First-principles data

Compound & Space group & System & Method & Result \\
\hline
Nb2Be3Si & Fmmm & - & DFT-r2SCAN & shear modulus 144 GPa; Young's modulus 340 GPa \\
Co4Al3Si & P4/mmm & - & DFT-r2SCAN & shear modulus 121 GPa; Young's modulus 303 GPa \\
HfAs2 & Pnma & interstitial S & DFT-r2SCAN & binding energy of one added S atom -2.80 eV; volume that one added S atom takes up 29.5 Å³; change of the cell's net moment with one S atom added 0.00 μB \\
Au$_{3}$Sc$_{2}$Ca (001) & P4/mmm, No. 123 & - & DFT-r2SCAN & surface energy 1.07 J/m2 \\
Zr$_{3}$TeCl$_{7}$ & P3m1, No. 156 & neutral V$_{\mathrm{Zr}}$ center & r2SCAN+rVV10 & change of the net moment by a vacancy -4 μB \\
Ce$_3$FeC$_3$(1 1 1) surface & Cmcm, #63 & - & DFT-r2SCAN & surface energy 1.27 J/m2 \\
CdCu$_{4}$P$_{10}$ & R3m, No. 160 & - & DFT-r2SCAN & bulk modulus 45 GPa \\
Magnéli phase V$_{7}$O$_{13}$ & - & - & DFT-HSE06 & theoretical band gap 0.25 eV \\
In$_{3}$AgAs$_{2}$Se$_{2}$ & P$\bar{4}$m2, No. 115 & - & QSGW & theoretical band gap 0.78 eV \\
SnIn$_{2}$Se$_{4}$ & Pnma, No. 62 & - & r2SCAN+rVV10 & formation energy -0.60 eV/atom \\
Ba8Bi4O17 & Cm & (010) surface & DFT-r2SCAN & surface energy 0.68 J/m2 \\
BiIn$_{16}$As$_{15}$ & I$\bar{4}$3m, No. 217 & - & r2SCAN+rVV10 & magnetic moment 0.00 μB/atom \\